Compound & Space group & System & Method & Remark & Calculated VBM–CBM gap [eV] & observed \\
\hline
ordered LiTa$_{0.5}$Nb$_{0.5}$O$_3$ & P1, no. 1 & - & HSE06 & - & 5.38 & - \\
Fe$_3$PbGe$_2$ & P-6m2, no. 187 & fixed Fe$_3$Sn$_2$Pb cell & PBEsol+DMFT & - & 0.00 & - \\
CsTlHfF$_6$ & P312, no. 149 & - & HSE06 & - & 6.24 & - \\
TiZr4S3Se7 & P3m1 & - & HSE06+D3(BJ) & - & 0.52 & - \\
Lu2InSn3O6 & C2/m & -3% biaxial strain in the (010) plane & r2SCAN+SOC & - & 0.00 & - \\
YHfInGa & F-43m, no. 216 & - & PBEsol & - & 0.00 & - \\
GeSi7 & P-4m2 & +1.5% biaxial strain in the (001) plane & HSE06 & - & 0.85 & - \\
LaCuAl$_2$Ga & I4mm, no. 107 & +3% biaxial strain parallel to (001) & PBEsol & - & 0.00 & - \\
CdPb$_3$Ga$_4$O$_{10}$ & P1, no. 1 & - & GW (G0W0@r2SCAN) & - & 3.73 & - \\
Ag2LiSb & P63/mmc & - & HSE06 & doubtful & 0.20 & - \\
HfRuVN3 & Imm2 & on the lattice of HfTiVN3 & HSE06 & doubtful: the cell isn't fully relaxed & 0.00 & - \\
Al5P4Sb & I-4 & -4.5% biaxial strain in the (001) plane, other dimensions held & B1WC & - & 1.80 & - \\
ordered Mg$_{0.25}$Cd$_{0.75}$Se & R3m, no. 160 & - & DD-RSH-CAM & - & 2.31 & - \\
BaNaN & I4mm & - & PBEsol & - & 0.25 & - \\
Sc3AlN4 & Amm2 & - & HSE06 & - & 3.50 & - \\
calcium orthosilicate & Pbam, no. 55 & - & DD-RSH-CAM & - & 6.95 & - \\
Mo$_3$PdSe$_8$ & R-3, no. 148 & - & PBEsol+SOC & - & 0.00 & - \\
SiO2 & I-4 & - & r2SCAN+D3(BJ)-ATM & - & 6.53 & SiO2 (phase not stated): band gap 9.0 eV (300 K) \\
ScZrN$_2$ & P4/mmm, no. 123 & -0.5% uniaxial deformation along [110] & HISS & - & 0.00 & - \\
YRhZn & Cmcm, no. 63 & - & HISS & - & 0.00 & - \\
La$_2$InN & P6$_3$/mmc, no. 194 & - & PBEsol & - & 0.00 & - \\
NaPt$_2$Se$_3$ & R-3m, no. 166 & - & r2SCANh & - & 1.34 & - \\
KLaO$_2$ & R-3m, no. 166 & P = 7.5 GPa & AM05 & - & 3.61 & - \\
SrAsH & P2$_1$/m, no. 11 & - & PBEsol+D3 & - & 0.31 & - \\